Computed values

1. CoH(PF3)4 adsorbate on the silicon-terminated (111) face of CoSi2 already covered by 16.1 additional silicon atoms per square nanometer, simulation cell of 1.49 nm² in the surface plane: RPBE//rev-vdW-DF2 (remark: the same calculation in rev-vdW-DF2 missed its lab check on clean surfaces) adsorption energy (negative if bound) 0.26 eV, change in adsorption energy from the clean surface (positive if weaker) -0.01 eV
2. gas-phase oxidative addition Rh(EtCp) + HF → RhH(EtCp)F: transition-state theory with Eckart tunneling on PBE0-D3(BJ)//ωB97X-D3(BJ) (remark: the same calculation in ωB97M-V missed its lab check on rates; needs a change of spin, so may be far slower; another path, which needs no crossing of spins, may set the rate; may be far slower at low pressure) log10 of the rate constant in cm³ molecule⁻¹ s⁻¹ (100 °C, singlet path, high-pressure limit) -15.8, log10 of the rate constant in cm³ molecule⁻¹ s⁻¹ (200 °C, singlet path, high-pressure limit) -15.4, log10 of the rate constant in cm³ molecule⁻¹ s⁻¹ (300 °C, singlet path, high-pressure limit) -15.1, log10 of the rate constant in cm³ molecule⁻¹ s⁻¹ (400 °C, singlet path, high-pressure limit) -14.8
3. missing O atom with added H near the Al2O3-on-As-terminated-GaAs(001) interface, depth 1.8 Å into a-Al2O3 above interface 1, the upper GaAs(001) face with As termination: HSE06 (remark: one site in one model) net spin moment (charge state -1) 0.00 μB, length of the H atom's shortest bond, to Al (charge state -1) 1.664 Å, intrinsic atomic orbital (IAO) charge of the H atom (charge state -1) -0.24 e
4. hydrogenated amorphous carbon (a-C:H) with 36% H (modelled as C96H54), reaction C=C + HBr → C(Br)-CH of one molecule with one C=C bond, at one 1.35 Å bond picked for a low transition state, with the attacked C bonded to 1 H and 2 C, and the double bond's other C to 1 H and 2 C at angles of 118° and 125° to the bond, before the molecule comes: r2SCAN+rVV10 (remark: the glass is a bond-switching model) Bader charge of the attacked C -0.05 e, Bader charge of the double bond's other C -0.07 e
5. A-type La2O3, N–Hf complex (N_{O}–Hf_{La}), charge +1, spin 1/2, on the O site with 6 La at a mean 2.73 Å, about C1 symmetry, nucleus: La with 6 O at 2.35 to 2.75 Å and 1 N at 2.82 Å, 2.82 Å from the atom with the most spin: PBEsol on HSE06 geometries (remark: this charge is never the stable one; the isotropic part lacks core polarization) isotropic ¹³⁹La hyperfine coupling a 1.38 MHz, axial ¹³⁹La hyperfine coupling b (A∥ = a + 2b) 13.4 MHz
6. one C atom on free-standing h-BN monolayer with a V2 divacancy, at the transition state for permeation: r2SCAN+rVV10 (remark: the top is a crossing of two spin states, not a saddle) distance from the sheet's mid-plane 0.01 Å
7. water-induced Ge–O bond scission in the SiGe-oxide model cluster Ge(OH)3-OSiH3 in aqueous media, associative pathway in pure water, 2 extra explicit H2O: ωB97M-V/SMD//B3LYP-D4 (remark: this method missed its lab check; in ωB97M-V/SMD it lies below a neighboring minimum, so is no barrier from that side) Gibbs energy of the first transition state relative to the separated reactants (Ge-O forms, 25 °C) 26.1 kJ/mol, Gibbs energy of the second transition state relative to the separated reactants (2 H transfers, 25 °C) 59.3 kJ/mol, Gibbs energy of the fourth transition state relative to the separated reactants (Ge-O breaks, 25 °C) 43.9 kJ/mol
8. α-Al2O3 (No. 167), Nb-for-Al substitution, charge +1, spin 1/2, about C1 symmetry, nucleus: Al with 6 O at 1.82 to 2.01 Å, 2.87 Å from the atom with the most spin: HSE06 (remark: the isotropic part lacks core polarization) principal ²⁷Al hyperfine value (smallest in size) 13.2 MHz, principal ²⁷Al hyperfine value (middle in size) 13.5 MHz, principal ²⁷Al hyperfine value (largest in size) 15.6 MHz
9. BN (F-43m), N on B's site, net spin 1 μB at charge +1 and 0 μB at charge 0: HSE06 (remark: such energies were too low in their lab check) vertical emission energy if radiative (electron capture at charge +1) 2.05 eV, vertical photoionization energy (electron release from charge 0) 3.98 eV, vertical emission energy if radiative (hole capture at charge 0) 1.81 eV, vertical photoionization energy (hole release from charge +1) 3.74 eV
10. single germanium vacancy near the boundary between SiO2 and (001) Si0.5Ge0.5 pseudomorphically strained to silicon, distance into Si0.5Ge0.5 from interface 1: 6.4 Å, first coordination shell of 2 Ge and 2 Si: HSE06 (remark: one site in one model; a nearby site is lower; a lower state of another sort isn't counted; this method missed its lab check) transition level above valence band of Si0.5Ge0.5 (0/-1) 0.19 eV, transition level below conduction band of Si0.5Ge0.5 (0/-1) 0.55 eV, transition level above valence band of amorphous SiO2 (0/-1) 4.16 eV, transition level below conduction band of amorphous SiO2 (0/-1) 3.31 eV, transition level above valence band of Si0.5Ge0.5 (-1/-2) 0.50 eV, transition level below conduction band of Si0.5Ge0.5 (-1/-2) 0.24 eV
11. non-crystalline InGaZnO4, Zn atom (neighbours O at 1.89, 1.91 and 2.05 Å; H at 1.82 Å; nearest metal Zn at 3.17 Å; 1.82 Å from the defect) at an O vacancy with one H 2.7 Å away (charge 0; as H on metal; the missing O was bonded to 1 In, 1 Ga and 1 Zn; the metals nearest to the vacant site are In at 2.0 Å, Zn at 2.1 Å, Zn at 2.3 Å, Zn at 3.1 Å and In at 3.2 Å): LAK on r2SCAN geometries (remark: not checked against measurements; a learned potential made the glass; the structure isn't a minimum in HSE06; it may ionize in a larger cell; the isotropic part lacks core polarization; this form is never the stable one in HSE06) isotropic ⁶⁷Zn hyperfine coupling 8.9 MHz, principal ⁶⁷Zn hyperfine value (smallest in size) 6.4 MHz, principal ⁶⁷Zn hyperfine value (middle in size) 7.2 MHz, principal ⁶⁷Zn hyperfine value (largest in size) 13.0 MHz
12. wurtzite GaN, Mn-for-Ga substitution, neutral defect with 4 unpaired electrons: HSE06 (partly with r2SCAN force constants) + T-matrix (remark: not checked against measurements; leaves out scattering by the defect's spin or reorientation; from a small supercell, whose images affect the defect strongly) lowest resonant phonon-scattering frequency (sharp or broad, from the scattering phase shifts) 3.7 THz
13. α-cristobalite SiO2(101) with 4.9 single silanols per nm², band of the Si-O stretch of OH bonded to Si (mixed with the motion of the slab's own bonds; the lower in wavenumber of 2 such; 3 modes per cell) at the reacting site after the step O-SiMe3* + MoO2Cl2 → O-MoO2Cl* + SiMe3Cl (earlier: SiMe3(NMe2) binds at O-H and loses NMe2 as HNMe2), 1.6 nm² cell: r2SCAN+rVV10 (remark: such values missed their lab check in r2SCAN+rVV10; the product may have lower forms) harmonic wavenumber of the band's lowest mode 900 cm-1, harmonic wavenumber of the band's highest mode 939 cm-1, harmonic wavenumber (as seen by a field normal to the surface) 920 cm-1, harmonic wavenumber (as seen by a field parallel to the surface) 927 cm-1
14. rhombohedral LaAlO3 (R-3c), vacancy of Al, net spin 2 μB at charge +1 and 1 μB at charge 0, in a metastable form at charge 0: r2SCAN (remark: the same atoms are lower as another defect) mass-weighted displacement ΔQ between the charge states (+1/0) 2.99 amu^½ Å, largest displacement of an atom between the charge states (+1/0) 0.22 Å
15. hexagonal TaB2 (No. 191), Pd diffusing by the vacancy mechanism, Ta-site substitutional–vacancy pair, vacancy also on the Ta site: r2SCAN (remark: not checked against measurements; the ideal crystal is unstable in this method) solute-vacancy binding energy (positive if they attract) 0.12 eV
16. Mn-substituted GaAs (F-43m, 3.12% Mn occupancy on the Ga site, 6.9×10²⁰ cm⁻³), regular array of uncharged dopant atoms, r2SCAN-optimized cell of the undoped host, site point group -43m, spin-orbit effects omitted: TASK on r2SCAN geometries (remark: not checked against measurements) dopant scattering potential for holes (rms matrix element times cell volume, between states 0.55 Å⁻¹ apart and 0.27 eV from the band edge) 97 eV Å³